According to DD-r²SCAN, an oxygen vacancy defect adjacent to niobium at the hafnium position (v_O–Nb_Hf) in baddeleyite-type HfO2 (at the O site with 4 Hf neighbors (average distance 2.20 Å), spin moment 2 μB in the -1 charge state and 1 μB in the -2 charge state) (remark: the host also self-traps holes; such values missed their lab check) has a full width at half maximum of the emission band at 0 K for hole capture at charge -2 of 0.48 eV.

According to hybrid DFT (HSE06), nickel at the silicon position (Ni_Si) in 3C-SiC (net magnetization 2 μB (q = 0), 3 μB (q = -1)) (remark: such values missed their lab check) has an emission linewidth at 0 K for electron capture by the 0 charge state of 0.35 eV and a full width at half maximum of the emission band at 0 K for hole capture at charge -1 of 0.33 eV.

At the hybrid DFT (HSE06) level, an interstitial vanadium atom in diamond cubic Si (net magnetization 3 μB (q = +2), 4 μB (q = +1)) (remark: this level is far from its measurements; such values missed their lab check) shows an emission linewidth at 0 K for electron capture by the +2 charge state of 0.05 eV and a full width at half maximum of the emission band at 0 K for hole capture at charge +1 of 0.05 eV.

According to HISS, antimony at the nitrogen position (Sb_N) in β-Si3N4 (at the N site with 3 Si neighbors (average distance 1.74 Å), spin moment 0 μB in the -2 charge state and 1 μB in the -3 charge state) (remark: it has rearranged away from the named sites; one charge is never the lowest (negative U); such values missed their lab check) has a full width at half maximum of the emission band at 0 K for hole capture at charge -3 of 0.47 eV.